Relaxed structures from a DFT study of these cases:
- an O vacancy with added NH near the interface of monoclinic HfO2(001) on amorphous SiO2
- an O vacancy near the interface of monoclinic HfO2(001) on amorphous SiO2

They can include metastable forms and reference structures, such as a clean host or a free molecule. Learned potentials proposed many of the starting structures, and made any amorphous part.

A periodic cell (HHf50NO177Si39, charge +2), relaxed in r2SCAN:
268
Lattice="11.4649 0 0 0.1224 11.5557 0 0 0 26.6217" pbc="T T T"
O 0.543 4.09 0.045
O 10.501 1.839 0.101
O 2.88 8.652 0.087
O 7.937 8.835 0.108
O 3.462 11.331 0.095
O 1.183 6.737 0.199
O 6.156 4.175 0.293
O 2.784 2.304 0.509
O 9.639 5.295 0.522
O 0.583 9.316 0.509
O 7.444 0.265 0.627
O 5.46 7.008 0.744
Hf 5.659 11.407 0.72
Hf 3.545 6.789 0.95
Hf 9.995 9.015 0.983
Hf 0.784 2.235 1.224
Hf 7.766 4.49 1.251
Hf 9.134 0.784 1.404
Hf 4.722 3.201 1.404
Hf 0.137 5.584 1.586
Hf 2.406 10.101 1.554
O 3.61 4.906 1.748
Hf 6.824 7.982 1.682
O 1.194 0.317 1.776
O 8.301 2.678 1.799
O 5.862 9.724 1.892
O 10.633 7.353 2.001
O 5.471 1.443 2.366
O 10.133 10.685 2.401
O 0.913 3.773 2.544
O 7.749 6.16 2.467
O 3.291 8.351 2.562
O 10.809 1.746 2.737
O 8.614 8.665 2.723
O 6.293 4.016 2.821
O 1.675 6.274 2.823
O 3.869 10.967 2.769
O 3.548 2.856 3.235
O 10.325 5.113 3.228
O 8.143 0.555 3.285
O 1.254 9.738 3.279
O 5.886 7.575 3.494
Hf 0.211 0.003 3.659
Hf 7.141 2.286 3.695
Hf 2.615 4.621 3.705
Hf 9.495 6.968 3.715
Hf 4.836 9.346 3.752
Hf 3.97 1.052 4.036
Hf 1.772 7.931 4.135
Hf 8.666 10.298 4.102
Hf 10.858 3.352 4.156
Hf 6.317 5.684 4.179
O 1.937 0.787 4.411
O 8.852 3.039 4.502
O 4.32 5.39 4.478
O 6.652 10.028 4.461
O 11.227 7.558 4.567
O 5.864 1.311 5.04
O 1.309 3.634 5.104
O 8.222 5.926 5.122
O 10.549 10.548 5.051
O 3.647 8.247 5.162
O 11.147 1.467 5.338
O 6.597 3.778 5.389
O 2.06 6.075 5.42
O 8.946 8.385 5.377
O 4.367 10.723 5.352
O 3.593 2.04 5.915
O 1.364 8.964 5.939
O 8.278 11.296 5.933
O 10.495 4.38 5.965
O 5.955 6.587 6.059
Hf 1.589 1.736 6.289
Hf 10.847 8.619 6.346
Hf 6.278 10.959 6.301
Hf 8.477 4.056 6.351
Hf 3.927 6.354 6.38
Hf 9.902 0.417 6.711
Hf 5.317 2.747 6.721
Hf 3.109 9.654 6.748
Hf 0.769 5.061 6.789
Hf 7.7 7.344 6.792
O 2.129 11.44 7.046
O 8.965 2.235 7.135
O 4.356 4.527 7.143
O 6.708 9.118 7.104
O 11.311 6.852 7.24
O 6.208 1.045 7.666
O 1.649 3.351 7.721
O 10.879 10.276 7.655
O 8.573 5.648 7.783
O 3.998 7.951 7.774
O 4.776 10.518 7.94
O 0.094 1.294 7.954
O 7.01 3.625 8.001
O 9.348 8.193 8.037
O 2.439 5.917 8.051
O 8.827 0.084 8.528
O 2.012 9.301 8.54
O 4.278 2.428 8.556
O 11.15 4.707 8.639
O 6.661 7.031 8.694
Hf 7.906 1.872 8.906
Hf 5.662 8.802 8.943
Hf 1.079 11.117 8.88
Hf 3.315 4.199 8.975
Hf 10.228 6.513 9.069
Hf 4.699 0.591 9.29
Hf 0.154 2.89 9.377
Hf 7.093 5.201 9.438
Hf 2.484 7.538 9.448
Hf 9.378 9.832 9.354
O 2.699 0.256 9.673
O 7.389 9.539 9.724
O 9.632 2.444 9.881
O 5.081 4.893 9.862
O 0.517 7.112 9.931
O 11.262 10.114 10.22
O 6.586 0.834 10.263
O 2.021 3.161 10.319
O 8.955 5.397 10.435
O 4.409 7.731 10.407
O 0.452 0.989 10.548
O 7.326 3.291 10.545
O 5.135 10.223 10.52
O 2.81 5.591 10.649
O 9.671 7.927 10.733
O 4.311 1.6 11.096
O 8.963 10.954 11.14
O 2.099 8.821 11.15
O 11.254 3.859 11.289
Hf 2.305 1.207 11.53
O 6.699 6.104 11.52
Hf 9.21 3.623 11.604
Hf 4.701 5.908 11.635
Hf 7.056 10.466 11.598
Hf 11.549 8.275 11.714
Hf 6.13 2.193 11.802
Hf 10.74 11.546 11.836
Hf 3.877 9.443 11.914
Hf 1.56 4.574 12.029
Hf 8.407 7.01 12.329
O 3.028 11.121 12.346
O 7.504 8.742 12.351
O 4.995 3.844 12.493
O 1.461 6.92 12.582
O 10.98 9.85 12.731
O 9.637 1.653 12.811
O 7.202 0.665 12.892
O 2.527 2.881 12.87
O 4.019 7.703 13.031
O 0.707 0.653 13.14
O 7.605 3.071 13.062
O 9.367 4.927 13.115
O 5.452 10.5 13.094
O 10.47 7.088 13.179
O 3.268 5.391 13.277
O 4.76 1.584 13.639
Si 3.992 3.092 13.555
Si 2.72 6.886 13.613
Si 8.245 1.7 13.659
O 0.507 4.862 13.681
Si 10.581 5.612 13.956
Si 5.024 0.032 14.261
O 8.051 6.911 14.32
O 1.592 9.823 14.266
Si 0.833 11.295 14.468
O 3.912 3.555 15.062
O 2.291 7.401 15.089
O 3.929 10.989 15.101
O 10.789 11.043 15.065
O 8.203 1.666 15.285
O 6.133 0.232 15.408
Si 1.582 8.797 15.535
O 8.93 9.123 15.493
O 10.39 5.41 15.567
O 1.534 0.425 15.706
Si 8.173 7.69 15.703
O 11.488 8.626 15.914
Si 10.323 9.774 15.973
Si 6.896 1.368 16.247
O 6.693 7.895 16.308
Si 2.891 11.114 16.318
O 6.012 2.733 16.454
Si 4.62 3.568 16.497
O 2.393 9.6 16.702
O 4.815 5.167 16.787
O 8.925 6.917 16.962
Si 10.179 5.912 17.084
O 3.529 2.974 17.512
O 10.176 10.284 17.483
O 3.418 0.317 17.577
O 11.516 6.635 17.622
O 7.21 0.769 17.716
O 4.542 7.724 17.656
Si 6.06 8.32 17.711
Si 4.135 6.162 17.899
O 6.321 9.886 17.881
O 2.546 6.037 17.997
O 9.871 4.799 18.312
Si 3.083 1.693 18.377
O 1.505 1.72 18.689
Si 7.032 11.072 18.729
Si 1.171 6.399 18.75
O 6.715 7.609 19.061
Si 10.054 10.559 19.054
N 4.924 5.485 19.242
O 10.745 0.35 19.407
H 8.115 5.383 19.408
O 8.462 10.669 19.392
O 3.989 1.74 19.698
Si 10.733 4.374 19.68
O 0.676 5.15 19.66
O 1.359 7.702 19.659
Si 0.376 1.451 19.822
O 10.976 2.817 19.929
O 10.754 9.354 19.89
O 5.933 11.362 19.874
Si 6.113 6.418 19.954
O 7.546 5.468 20.206
Si 0.732 8.921 20.498
O 1.813 10.138 20.451
Si 4.813 0.775 20.689
O 9.855 4.862 20.975
O 1.16 1.014 21.191
O 5.576 6.751 21.436
O 5.857 1.686 21.519
O 3.663 0.004 21.563
Si 2.179 11.253 21.589
Si 8.427 4.977 21.658
O 5.266 4.177 21.963
O 0.541 8.486 22.05
O 7.761 3.585 22.122
Si 6.253 2.965 22.383
Si 5.05 5.666 22.554
O 8.261 6.213 22.667
O 1.693 10.625 23.023
O 3.557 5.833 23.064
Si 0.736 9.339 23.413
O 6.004 5.835 23.843
O 6.088 2.483 23.918
Si 7.377 6.632 24.013
O 10.761 9.802 23.961
O 10.131 0.7 24.329
O 1.704 4.704 24.337
O 7.091 8.188 24.253
O 11.253 2.981 24.407
Si 3.216 5.19 24.536
O 8.268 10.422 24.5
O 3.553 1.436 24.595
O 1.338 8.408 24.588
O 10.7 5.491 24.743
Si 9.799 10.769 24.804
Si 4.82 2.445 24.911
O 4.151 3.906 24.883
Si 0.338 4.36 25.058
Si 11.101 1.609 25.203
O 8.152 6.028 25.291
Si 7.265 9.432 25.309
O 1.135 1.06 25.661
O 3.455 6.237 25.687
O 5.936 10.216 25.735
Si 9.694 6.213 25.777
Si 2.765 1.095 25.977
O 10.144 7.723 26.001
Si 1.381 8.224 26.188
O 5.231 1.86 26.384
O 9.957 10.771 26.427

A periodic cell (HHf50NO177Si39, charge +2), relaxed in r2SCAN:
268
Lattice="11.4649 0 0 0.1224 11.5557 0 0 0 26.6217" pbc="T T T"
O 0.539 4.081 0.048
O 10.495 1.831 0.098
O 2.873 8.643 0.102
O 7.934 8.83 0.119
O 3.457 11.318 0.092
O 1.168 6.737 0.194
O 6.136 4.148 0.282
O 2.778 2.284 0.517
O 9.651 5.279 0.549
O 0.574 9.312 0.499
O 7.439 0.261 0.624
Hf 5.651 11.393 0.706
O 5.425 6.977 0.789
Hf 3.503 6.777 1.002
Hf 9.986 9.004 0.983
Hf 0.776 2.228 1.219
Hf 7.75 4.487 1.23
Hf 9.134 0.778 1.4
Hf 4.706 3.181 1.397
Hf 0.127 5.572 1.587
Hf 2.398 10.098 1.556
Hf 6.815 7.97 1.677
O 1.183 0.307 1.776
O 8.289 2.675 1.784
O 3.593 4.879 1.751
O 5.85 9.712 1.888
O 10.635 7.35 2.007
O 5.466 1.432 2.363
O 10.127 10.678 2.402
O 0.908 3.766 2.545
O 7.745 6.151 2.459
O 3.286 8.35 2.575
O 10.8 1.74 2.733
O 8.604 8.657 2.723
O 6.287 4.013 2.81
O 1.695 6.275 2.804
O 3.862 10.96 2.77
O 3.546 2.845 3.242
O 10.334 5.113 3.24
O 8.14 0.553 3.282
O 1.245 9.73 3.281
O 5.893 7.574 3.503
Hf 7.133 2.283 3.684
Hf 2.611 4.608 3.704
Hf 9.49 6.963 3.714
Hf 0.326 11.552 3.658
Hf 4.834 9.34 3.752
Hf 3.965 1.04 4.036
Hf 1.765 7.925 4.14
Hf 8.661 10.293 4.098
Hf 10.852 3.343 4.155
Hf 6.314 5.675 4.172
O 1.93 0.78 4.407
O 8.844 3.037 4.493
O 4.314 5.39 4.469
O 6.647 10.03 4.455
O 11.223 7.551 4.569
O 5.86 1.306 5.037
O 1.303 3.624 5.104
O 8.216 5.919 5.118
O 10.543 10.539 5.052
O 3.643 8.24 5.165
O 11.139 1.459 5.334
O 6.59 3.772 5.38
O 2.053 6.066 5.414
O 8.94 8.377 5.374
O 4.362 10.715 5.352
O 3.588 2.026 5.917
O 1.36 8.952 5.947
O 8.273 11.287 5.932
O 10.489 4.367 5.967
O 5.95 6.574 6.059
Hf 1.583 1.728 6.285
Hf 8.47 4.049 6.345
Hf 10.839 8.611 6.346
Hf 6.274 10.952 6.298
Hf 3.922 6.348 6.374
Hf 9.896 0.411 6.709
Hf 5.314 2.739 6.714
Hf 0.762 5.053 6.786
Hf 7.693 7.336 6.788
Hf 3.107 9.647 6.75
O 2.117 11.428 7.039
O 8.957 2.228 7.128
O 4.349 4.518 7.134
O 6.698 9.109 7.099
O 11.304 6.844 7.238
O 6.204 1.037 7.662
O 1.643 3.344 7.715
O 10.874 10.268 7.656
O 8.566 5.641 7.778
O 3.992 7.941 7.775
O 0.087 1.288 7.947
O 4.771 10.51 7.937
O 7.003 3.619 7.994
O 2.433 5.909 8.046
O 9.341 8.187 8.032
O 8.824 0.079 8.527
O 4.279 2.424 8.55
O 11.146 4.701 8.637
O 2.014 9.296 8.553
O 6.658 7.026 8.695
Hf 7.901 1.867 8.903
Hf 5.658 8.794 8.941
Hf 1.07 11.112 8.875
Hf 3.314 4.191 8.966
Hf 10.22 6.507 9.067
Hf 4.694 0.586 9.283
Hf 0.145 2.883 9.369
Hf 7.087 5.193 9.435
Hf 2.48 7.523 9.445
Hf 9.375 9.825 9.353
O 2.692 0.261 9.652
O 7.385 9.54 9.716
O 9.624 2.44 9.877
O 5.075 4.886 9.864
O 0.51 7.105 9.929
O 11.263 10.102 10.223
O 6.581 0.829 10.26
O 2.016 3.153 10.304
O 8.95 5.388 10.425
O 4.405 7.725 10.41
O 0.443 0.98 10.539
O 7.319 3.287 10.538
O 5.131 10.217 10.514
O 2.804 5.586 10.645
O 9.657 7.928 10.726
O 4.304 1.595 11.085
O 8.961 10.951 11.135
O 2.096 8.794 11.161
O 11.251 3.843 11.288
Hf 2.299 1.192 11.516
O 6.694 6.092 11.528
Hf 9.203 3.623 11.601
Hf 4.698 5.895 11.643
Hf 7.051 10.475 11.588
Hf 11.53 8.281 11.708
Hf 6.122 2.192 11.799
Hf 10.733 11.553 11.839
Hf 3.895 9.423 11.917
Hf 1.566 4.556 12.005
Hf 8.393 7.014 12.345
O 7.483 8.741 12.336
O 3.013 11.091 12.306
O 4.98 3.834 12.505
O 1.463 6.948 12.584
O 10.965 9.853 12.728
O 9.631 1.653 12.811
O 2.513 2.865 12.844
O 7.198 0.668 12.884
O 4.028 7.681 13.035
O 0.71 0.647 13.131
O 7.602 3.074 13.051
O 9.368 4.936 13.107
O 5.447 10.492 13.086
O 10.461 7.101 13.164
O 3.249 5.382 13.274
O 4.753 1.565 13.616
Si 3.97 3.062 13.551
O 0.518 4.909 13.647
Si 2.72 6.88 13.625
Si 8.238 1.705 13.661
Si 10.578 5.63 13.95
Si 5.025 0.023 14.259
O 8.048 6.938 14.329
O 1.589 9.824 14.263
Si 0.831 11.296 14.467
O 3.824 3.479 15.062
O 2.29 7.406 15.093
O 3.921 10.987 15.084
O 10.785 11.049 15.053
O 8.187 1.677 15.281
O 6.134 0.229 15.397
O 10.413 5.415 15.545
Si 1.58 8.804 15.541
O 8.929 9.134 15.508
O 1.535 0.431 15.699
Si 8.191 7.69 15.741
O 11.488 8.642 15.914
Si 10.322 9.788 15.982
Si 6.875 1.38 16.244
Si 2.896 11.124 16.314
O 5.972 2.736 16.411
O 6.721 7.883 16.368
Si 4.579 3.575 16.472
O 4.747 5.172 16.713
O 2.398 9.612 16.7
O 8.976 6.911 16.954
Si 10.215 5.886 17.086
O 10.196 10.32 17.483
O 3.438 0.346 17.552
O 3.535 3.009 17.556
O 0.085 6.642 17.599
O 7.181 0.789 17.713
O 4.55 7.71 17.653
Si 6.062 8.325 17.76
Si 4.138 6.159 17.86
O 6.299 9.906 17.875
O 2.556 6.005 18.022
O 9.985 4.718 18.228
Si 3.08 1.699 18.381
O 1.505 1.696 18.692
Si 7.02 11.084 18.727
Si 1.173 6.398 18.757
O 6.637 7.672 19.146
Si 10.054 10.578 19.059
N 4.932 5.588 19.27
O 10.736 0.367 19.431
O 8.457 10.681 19.374
O 1.373 7.727 19.633
O 3.986 1.756 19.703
Si 10.71 4.391 19.68
H 4.66 4.689 19.656
O 0.661 5.185 19.693
Si 0.373 1.468 19.837
O 10.757 9.37 19.887
O 5.935 11.385 19.885
O 11.007 2.838 19.954
Si 6.179 6.444 20.077
O 7.431 5.49 20.36
Si 0.737 8.93 20.484
O 1.816 10.15 20.451
Si 4.816 0.795 20.702
O 9.83 4.868 20.959
O 1.167 1.023 21.202
O 5.838 1.73 21.524
O 5.49 6.848 21.505
O 3.666 0.017 21.57
Si 8.369 5.019 21.594
Si 2.182 11.261 21.59
O 5.234 4.22 21.956
O 0.548 8.491 22.039
O 7.76 3.602 22.16
Si 6.257 3.016 22.377
Si 5.045 5.713 22.582
O 8.325 6.178 22.751
O 1.697 10.627 23.026
O 3.552 5.844 23.117
Si 0.744 9.336 23.402
O 6.056 2.518 23.913
O 6.008 5.806 23.875
Si 7.396 6.587 24.032
O 10.772 9.789 23.973
O 10.125 0.687 24.329
O 1.685 4.719 24.349
O 7.099 8.148 24.28
O 11.257 2.968 24.407
O 8.27 10.398 24.498
O 3.541 1.431 24.595
Si 3.199 5.186 24.564
O 1.348 8.403 24.581
O 10.674 5.474 24.761
Si 9.798 10.755 24.799
Si 4.805 2.446 24.909
O 4.109 3.896 24.948
Si 0.321 4.351 25.059
Si 11.095 1.597 25.197
Si 7.269 9.404 25.303
O 8.116 6.01 25.374
O 1.127 1.048 25.669
O 3.421 6.227 25.733
O 5.943 10.2 25.734
Si 9.675 6.193 25.798
Si 2.757 1.083 25.974
O 10.13 7.705 26.013
Si 1.38 8.224 26.178
O 5.222 1.839 26.378
O 9.945 10.763 26.429

A periodic cell (HHf50NO177Si39, charge +3, net moment 1 μB), relaxed in r2SCAN:
268
Lattice="11.4649 0 0 0.1224 11.5557 0 0 0 26.6217" pbc="T T T"
O 0.549 4.087 0.044
O 10.52 1.844 0.108
O 2.857 8.652 0.098
O 7.942 8.825 0.124
O 3.434 11.317 0.065
O 1.169 6.74 0.206
O 6.188 4.182 0.293
O 2.775 2.285 0.489
O 9.644 5.291 0.511
O 0.557 9.331 0.486
O 7.37 0.327 0.671
O 5.441 7.024 0.739
Hf 5.473 11.391 0.828
Hf 3.531 6.778 0.936
Hf 9.988 8.988 0.993
Hf 0.809 2.235 1.214
Hf 7.791 4.462 1.248
Hf 9.227 0.774 1.441
Hf 4.752 3.217 1.374
Hf 0.142 5.573 1.582
Hf 2.363 10.08 1.557
O 3.614 4.891 1.733
Hf 6.827 7.944 1.683
O 1.185 0.307 1.778
O 8.293 2.618 1.773
O 5.884 9.695 1.901
O 10.636 7.34 2.003
O 5.507 1.421 2.335
O 10.161 10.661 2.418
O 0.918 3.749 2.547
O 7.751 6.136 2.464
O 3.284 8.355 2.57
O 10.791 1.72 2.726
O 8.622 8.647 2.726
O 3.926 10.985 2.671
O 6.311 3.983 2.816
O 1.686 6.255 2.821
O 3.579 2.837 3.217
O 10.326 5.093 3.218
O 8.147 0.52 3.261
O 1.266 9.729 3.297
O 5.891 7.554 3.501
Hf 7.157 2.263 3.693
Hf 2.628 4.599 3.698
Hf 9.5 6.949 3.72
Hf 4.842 9.317 3.743
Hf 0.34 11.543 3.677
Hf 3.973 1.041 4.035
Hf 1.78 7.904 4.15
Hf 8.668 10.269 4.113
Hf 10.866 3.34 4.159
Hf 6.325 5.657 4.178
O 1.954 0.765 4.4
O 8.861 3.016 4.49
O 4.328 5.367 4.47
O 6.654 10.009 4.458
O 11.232 7.542 4.568
O 5.866 1.291 5.022
O 1.321 3.613 5.099
O 8.229 5.907 5.118
O 10.554 10.53 5.062
O 3.658 8.224 5.165
O 11.161 1.449 5.327
O 4.356 10.701 5.324
O 6.608 3.755 5.382
O 2.068 6.054 5.416
O 8.948 8.368 5.372
O 3.601 2.017 5.908
O 8.277 11.283 5.927
O 10.502 4.363 5.956
O 1.373 8.927 5.962
O 5.963 6.555 6.058
Hf 1.597 1.718 6.291
Hf 6.276 10.939 6.294
Hf 8.48 4.042 6.351
Hf 3.936 6.334 6.376
Hf 10.848 8.6 6.352
Hf 9.905 0.403 6.714
Hf 5.328 2.729 6.717
Hf 0.773 5.042 6.789
Hf 7.701 7.328 6.792
Hf 3.116 9.633 6.757
O 2.122 11.412 7.037
O 8.974 2.225 7.128
O 4.357 4.504 7.135
O 6.698 9.096 7.092
O 11.317 6.832 7.24
O 6.213 1.026 7.654
O 1.654 3.331 7.713
O 10.887 10.258 7.661
O 8.572 5.631 7.779
O 3.999 7.924 7.775
O 0.097 1.28 7.945
O 4.776 10.502 7.93
O 7.011 3.61 7.995
O 2.441 5.892 8.047
O 9.351 8.18 8.021
O 8.837 0.079 8.517
O 4.291 2.413 8.549
O 11.159 4.69 8.642
O 2.045 9.29 8.598
O 6.667 7.023 8.698
Hf 7.913 1.862 8.906
Hf 5.665 8.788 8.942
Hf 1.079 11.104 8.881
Hf 3.323 4.17 8.966
Hf 10.229 6.501 9.07
Hf 4.704 0.579 9.286
Hf 9.379 9.821 9.346
Hf 0.152 2.868 9.375
Hf 7.094 5.187 9.439
Hf 2.478 7.488 9.438
O 2.703 0.255 9.649
O 7.388 9.558 9.695
O 9.634 2.43 9.885
O 5.071 4.889 9.861
O 0.506 7.109 9.94
O 11.272 10.092 10.234
O 6.59 0.836 10.256
O 2.036 3.124 10.303
O 8.961 5.386 10.428
O 4.393 7.723 10.421
O 0.456 0.967 10.536
O 7.328 3.289 10.539
O 5.147 10.215 10.517
O 2.784 5.573 10.652
O 9.633 7.943 10.703
O 4.317 1.573 11.098
O 8.969 10.965 11.119
O 2.089 8.754 11.204
O 11.272 3.804 11.305
Hf 2.312 1.163 11.526
O 6.693 6.083 11.518
Hf 9.216 3.627 11.611
Hf 4.698 5.902 11.639
Hf 7.073 10.479 11.583
Hf 11.468 8.344 11.701
Hf 10.607 0.029 11.846
Hf 6.128 2.199 11.795
Hf 1.597 4.497 12.002
Hf 3.959 9.44 11.954
Hf 8.372 7.027 12.338
O 7.465 8.743 12.329
O 2.983 11.048 12.29
O 4.965 3.837 12.5
O 1.522 7.206 12.601
O 10.932 9.893 12.75
O 9.629 1.667 12.822
O 7.202 0.678 12.886
O 2.525 2.845 12.876
O 0.706 0.666 13.141
O 7.599 3.088 13.055
O 9.418 4.923 13.111
O 10.442 7.139 13.144
O 4.103 7.701 13.073
O 5.457 10.503 13.097
O 3.217 5.439 13.238
O 4.76 1.564 13.644
Si 3.99 3.052 13.568
O 0.582 5.071 13.59
Si 2.767 6.944 13.647
Si 8.233 1.72 13.668
Si 10.601 5.675 13.931
Si 5.037 0.023 14.281
O 8.047 6.9 14.314
O 1.585 9.848 14.283
Si 0.832 11.318 14.481
O 3.88 3.559 15.053
O 2.325 7.433 15.123
O 3.932 10.98 15.102
O 10.796 11.064 15.091
O 8.188 1.694 15.289
O 6.146 0.232 15.417
O 10.458 5.448 15.541
O 8.943 9.114 15.465
Si 1.584 8.825 15.554
O 1.552 0.465 15.697
Si 8.176 7.688 15.694
O 11.49 8.634 15.918
Si 10.32 9.778 15.974
Si 6.882 1.392 16.257
O 6.703 7.909 16.309
Si 2.896 11.143 16.323
O 5.985 2.75 16.434
Si 4.598 3.601 16.488
O 2.381 9.639 16.723
O 4.796 5.197 16.76
O 8.93 6.9 16.939
Si 10.203 5.921 17.069
O 3.519 3.015 17.52
O 10.14 10.273 17.484
O 3.437 0.359 17.565
O 11.515 6.663 17.638
O 4.548 7.747 17.65
O 7.192 0.803 17.728
Si 6.066 8.341 17.707
Si 4.129 6.185 17.872
O 6.33 9.907 17.873
O 2.545 6.077 18.015
O 9.894 4.794 18.282
Si 3.086 1.725 18.379
O 1.508 1.732 18.694
Si 7.023 11.095 18.733
Si 1.166 6.417 18.769
O 6.712 7.629 19.063
Si 10.04 10.574 19.052
N 4.918 5.505 19.242
O 10.748 0.359 19.385
H 8.104 5.415 19.408
O 8.452 10.702 19.402
O 3.991 1.766 19.701
Si 10.732 4.38 19.666
O 0.678 5.152 19.658
O 1.337 7.706 19.701
Si 0.371 1.461 19.818
O 10.969 2.824 19.932
O 10.735 9.371 19.894
O 5.914 11.37 19.873
Si 6.112 6.451 19.967
O 7.533 5.486 20.204
Si 0.706 8.939 20.516
O 1.799 10.143 20.47
Si 4.806 0.791 20.689
O 9.843 4.883 20.953
O 1.144 1.022 21.194
O 5.561 6.764 21.444
O 5.86 1.691 21.523
O 3.652 0.024 21.564
Si 2.17 11.268 21.593
Si 8.424 4.996 21.652
O 5.265 4.181 21.961
O 7.761 3.605 22.126
O 0.485 8.529 22.073
Si 6.257 2.972 22.382
Si 5.048 5.668 22.554
O 8.249 6.237 22.662
O 1.691 10.646 23.039
O 3.556 5.822 23.07
Si 0.734 9.364 23.433
O 6 5.829 23.846
O 6.092 2.488 23.921
Si 7.362 6.641 24.012
O 10.791 9.835 24.063
O 1.717 4.676 24.338
O 7.035 8.19 24.291
O 10.085 0.724 24.355
O 11.234 2.995 24.405
Si 3.224 5.18 24.541
O 8.263 10.399 24.498
O 3.552 1.434 24.569
O 1.347 8.402 24.582
O 10.719 5.507 24.741
Si 9.772 10.794 24.832
Si 4.823 2.434 24.909
O 4.157 3.9 24.919
Si 0.344 4.364 25.054
Si 11.094 1.623 25.194
O 8.159 6.045 25.282
Si 7.265 9.428 25.335
O 1.125 1.05 25.63
O 3.445 6.237 25.685
Si 9.699 6.216 25.768
O 5.997 10.291 25.825
Si 2.752 1.094 25.938
O 10.147 7.726 26.006
Si 1.363 8.22 26.179
O 5.207 1.841 26.389
O 9.846 10.821 26.478
